Computed values

We ran HSE06 on the (11-20) surface of MgAs2O6 in P-31m (9.6 Å film) and found that its electron affinity is 4.8 eV.
We ran HSE06 on the (100) surface plane of monoclinic V$_{2}$IrTe$_{6}$ in C2/m, #12 (slab thickness = 9.6 Å) and found that its density of states within about 0.2 eV of the Fermi level is 0.318 states/eV per atom, its spin polarisation near the Fermi level is -81.01 % and its largest spin moment on one atom is 2.490 μB.
We ran HSE06 on a neutral As vacancy (site 4 of 4) in In3Ga3P2As4 in P1 (24-atom cell) and found that its calculated gap between filled and empty levels is 0.000 eV.
We ran r²SCAN on monoclinic ZrTi$_{3}$Si$_{4}$O$_{16}$ in C2, #5 and found that its formation energy is -3.1 eV per atom.
We ran r²SCAN on a substitutional germanium impurity (GeAu) in face-centered cubic gold (1 out of 27) (remark: doubtful) and found that its substitution energy is 0.4 eV.
We ran LDA on a lead substitutional on gallium (PbGa) in tetragonal Li$_{2}$InGaSe$_{4}$ in I$\bar{4}$, #82 (1 out of 5) (remark: doubtful: it includes the strain energy of another functional's geometry) and found that its substitution energy is 1.6 eV.
We ran PBEsol on orthorhombic Fe$_{2}$Ni in Pnma, #62 and found that its net magnetic moment is 1.7 μB per atom.
We ran HSE06+D3(BJ) on an arsenic substitutional on selenium (AsSe) in trigonal ordered PtS$_{1.6}$Se$_{0.4}$ in P$\bar{3}$m1, #164 (1 out of 6) (remark: doubtful: it includes the strain energy of another functional's geometry) and found that its substitution energy is 0.6 eV.
We ran r2SCAN+rVV10 on Ni5Cu6 in C2/m (remark: doubtful: it includes the strain energy of another functional's geometry) and found that its formation energy is 0.0 eV per atom.
We ran r²SCAN on the (11$\bar{2}$0) surface plane of rhombohedral Fe$_{4}$PtNi$_{3}$ in R3m, #160 (slab thickness = 5.1 Å) and found that its density of states within about 0.2 eV of the Fermi level is 0.844 states/eV per atom and its spin polarisation near the Fermi level is -59.39 %.
We ran optB88-vdW on a lithium substitutional on palladium (LiPd) in orthorhombic PdAl$_{2}$ in Pnma, #62 (1 out of 8) and found that its density of states within about 0.4 eV of the Fermi level is 0.249 states/eV per atom.
When a sheet of rhombohedral Sb$_{2}$SSe$_{2}$ in R3m, #160 (1L nanosheet) is calculated with HSE03 (remark: doubtful), the ionization potential is 6.1 eV.
When a barium substitutional on yttrium (BaY) in A-type yttrium oxide (1 out of 18) is calculated with optB86b-vdW (remark: doubtful: it includes the strain energy of another functional's geometry), the substitution energy is 5.2 eV.
We ran HSE06 on the (100) surface plane of tetragonal MgPtGa$_{3}$ in I4mm, #107 (slab thickness = 3.8 Å) (remark: doubtful: it includes the strain energy of another functional's geometry) and found that its surface energy is 0.9 J/m².
When O substituting for C in Mo2Ga2C in P63/mmc (12.5% O) is calculated with r²SCAN, the density of states within about 0.4 eV of the Fermi level is 0.396 states/eV per atom.
We ran r²SCAN on monoclinic Tl$_{3}$Sb$_{2}$AsTe$_{6}$ in C2/m, #12 and found that its mean distance from As to its 6 nearest neighbours is 2.946 Å and its mean distance from Sb to its 6 nearest neighbours is 3.091 Å.
We ran HSE03 on a neutral vacant Pt site in La-Ru-Ir-Pt compound La8RuIrPt2 in P2/m (24-site supercell) and found that its density of states within about 0.4 eV of the Fermi level is 0.973 states/eV per atom.
We ran HSE06 on the (010) surface plane of monoclinic In$_{3}$Ga$_{2}$PAs$_{4}$ in Cm, #8 (slab thickness = 8.3 Å) and found that its calculated smallest direct gap is 1.734 eV.
When the (11$\bar{2}$0) surface plane of rhombohedral Mg$_{3}$Y$_{4}$Bi in R$\bar{3}$m, #166 (slab thickness = 5.3 Å) is calculated with HSE12s, the density of states within about 0.2 eV of the Fermi level is 0.940 states/eV per atom.
When the (010) surface of RuBiSb in P21/c (6.8 Å film) is calculated with HSE06, the calculated band gap is 0.3 eV.
We ran PBEsol on Y6In2N in Fm-3m and found that its calculated band gap is 0.0 eV.
We ran PBEsol on a neutral vacancy on the molybdenum sublattice (VMo) (site 1 of 4) in monoclinic Zr$_{4}$Mo$_{4}$CN$_{7}$ in Pm, #6 (supercell of 32 atoms) and found that its density of states within about 0.4 eV of the Fermi level is 0.346 states/eV per atom.
When MgAuCuO4 in Imma is calculated with r²SCAN, the lattice constant a is 5.452 Å, the lattice constant b is 5.789 Å and the lattice constant c is 11.82 Å.
When MgCu2P2O8 in C2 is calculated with r2SCAN+D3(BJ), the largest spin moment on one atom is 0.731 μB.